cubic scandium(III) oxide (Ia-3), diffusion of the Ga<sub>Sc</sub>-V<sub>Sc</sub> complex, path: the lowest for long-range travel, charge -3; DFT (r2SCAN) (remark: a rival form or path lies close; not checked against measurements); migration volume ΔV<sub>m</sub> = ∂E<sub>m</sub>/∂P -2.3 Å³; dE_m/dε for in-plane biaxial strain, (001) plane (ε > 0 in tension, min. over orientations) -28 meV/%; biaxial strain sensitivity of the activation energy for migration, (001) plane, tension positive, signed maximum over orientations 141 meV/%; lowest (signed) strain coefficient of the migration energy among orientations, under uniaxial tension along [110] -52 meV/%; (∂E<sub>m</sub>/∂ε)_max over orientations, uniaxial stress along [110], tension positive 98 meV/%
disilicon dinitride oxide (Si<sub>2</sub>N<sub>2</sub>O) (Cmc2<sub>1</sub>), Au interstitial migration, path: the lowest for long-range travel along one line, charge -1; hybrid DFT (HSE06) (remark: a rival form or path lies close; not checked against measurements); migration volume ΔV<sub>m</sub> = ∂E<sub>m</sub>/∂P 2.1 Å³; rate of change of the diffusion barrier with equibiaxial tensile strain in the (001) plane -60 meV/%; dE_m/dε (uniaxial stress ∥ [100], tensile ε > 0) -25 meV/%
rhombohedral LaAlO3 (R-3c), Si migration by the interstitial mechanism, path: the lowest for long-range travel, charge 0; DFT (r2SCAN) (remark: rough, as the host's stress is far from linear; depends on the cell's size; a rival form or path lies close; not checked against measurements); migration volume ΔV<sub>m</sub> = ∂E<sub>m</sub>/∂P 13.8 Å³; rate of change of the diffusion barrier with equibiaxial tensile strain in the (001) plane -318 meV/%; lowest (signed) strain coefficient of the migration energy among orientations, under uniaxial tension along [100] -260 meV/%; (∂E<sub>m</sub>/∂ε)_max over orientations, uniaxial stress along [100], tension positive 111 meV/%
alpha-aluminium oxide (R-3c), C interstitial migration, path: the lowest for long-range travel, charge +4; hybrid DFT (HSE06) (remark: depends on the cell's size; a rival form or path lies close; not checked against measurements); migration volume ΔV<sub>m</sub> = ∂E<sub>m</sub>/∂P 4.0 Å³; rate of change of the diffusion barrier with equibiaxial tensile strain in the (001) plane -311 meV/%; lowest (signed) strain coefficient of the migration energy among orientations, under uniaxial tension along [100] -196 meV/%; (∂E<sub>m</sub>/∂ε)_max over orientations, uniaxial stress along [100], tension positive 2 meV/%
wurtzite ZnO (P63mc), S migration by the vacancy mechanism, path: the lowest for long-range travel within one plane, on O's site, paired with a vacancy of O, charge +2; DFT (r2SCAN) (remark: a rival form or path lies close; not checked against measurements); migration volume ΔV<sub>m</sub> = ∂E<sub>m</sub>/∂P -4.6 Å³; rate of change of the diffusion barrier with equibiaxial tensile strain in the (001) plane 81 meV/%; lowest (signed) strain coefficient of the migration energy among orientations, under uniaxial tension along [100] -20 meV/%; (∂E<sub>m</sub>/∂ε)_max over orientations, uniaxial stress along [100], tension positive 89 meV/%
HfSiO4 (I41/amd), Sb migration by the interstitial mechanism, path: the lowest for long-range travel along one line, charge +3; DFT (PBEsol) (remark: a rival form or path lies close; not checked against measurements); migration volume ΔV<sub>m</sub> = ∂E<sub>m</sub>/∂P -3.1 Å³; rate of change of the diffusion barrier with equibiaxial tensile strain in the (001) plane 35 meV/%; dE_m/dε (uniaxial stress ∥ [100], tensile ε > 0) 16 meV/%
rutile germanium oxide, Sb interstitial migration, path: the lowest for long-range travel, charge +3; DFT (PBEsol) (remark: a rival form or path lies close; not checked against measurements); migration volume ΔV<sub>m</sub> = ∂E<sub>m</sub>/∂P 1.8 Å³; rate of change of the diffusion barrier with equibiaxial tensile strain in the (001) plane -146 meV/%; lowest (signed) strain coefficient of the migration energy among orientations, under uniaxial tension along [100] -123 meV/%; (∂E<sub>m</sub>/∂ε)_max over orientations, uniaxial stress along [100], tension positive 51 meV/%
bcc niobium metal, diffusion of the Au<sub>Nb</sub>-V<sub>Nb</sub> complex, path: the lowest for long-range travel; DFT (PBEsol) (remark: an unconfirmed saddle; this method missed its lab check); migration volume ΔV<sub>m</sub> = ∂E<sub>m</sub>/∂P 0.8 Å³